DFT results

Crystal  Space group  Case  Theory  Remark  Result  experiment
K2MnAs2O7  P-421m  -  PBE+U  -  volume 17.8 Å³ per atom  -
Hf2Zr2NbC3N2  Imm2  -1.5% biaxial strain in the (100) plane  PBEsol  -  volume 11.6 Å³ per atom  -
orthorhombic Ag₃Zn₃Ga₂  Pmm2  -  PET-OMat-S (machine-learned potential)  -  volume 16.6 Å³ per atom  -
rhombohedral Sc₂AlGaO₆  R3  biaxially strained by +2.4% in the (0001) plane, cell otherwise fixed  PBEsol  -  calculated smallest direct gap 4.155 eV  -
cubic Cu₄OS  P4̄3m  [111] axis strained uniaxially by -2%  GW (G0W0@LDA)  -  calculated band gap 1.73 eV  -
zinc telluride  -  [110] axis strained uniaxially by -3%  PBE  -  density 5.512 g/cm³; mean distance to the nearest neighbour 2.655 Å; shortest distance from Te to its first shell of neighbours 2.655 Å; longest distance from Te to its first shell of neighbours 2.673 Å; mean transverse strain 0.797 %  unstrained ZnTe (sphalerite, F-43m): density = 5.668 g/cm³
tetragonal MgHgZn₂Te₄  P4̄m2  -  PBE+D3  without LO-TO splitting  top optical phonon 294 cm⁻¹  -
tetragonal Ba₂CuO₂Te  P4/mmm  [001] axis strained uniaxially by -0.5%  PBE  -  density of states within about 0.2 eV of the Fermi level 0.403 states/eV per atom; energy relative to the unstrained cell 0.145 meV/atom; uniaxial stress, positive in tension -0.343 GPa  -
hexagonal Sn₃As₄  P6₃/m  -  PET-MAD-S 1.6 (machine-learned potential)  -  volume 33.0 Å³ per atom  -
VAuZn2  P4/mmm  -  PET-OMat-S (machine-learned potential)  -  bulk modulus 125 GPa  -
rhombohedral PdAuAl₄  R3̄m  at p = 7.5 GPa  PBE  -  volume 17.0 Å³ per atom  -
orthorhombic LaPt₂GeGa  Pmm2  -  PET-MAD-S 1.6 (machine-learned potential)  -  shear modulus (Hill average) 21.12 GPa; Young's modulus (Hill average) 59.57 GPa  -